## hexagonal HoRh3B2 in P6/mmm
DFT-r2SCAN results
formation energy: -0.79 eV/atom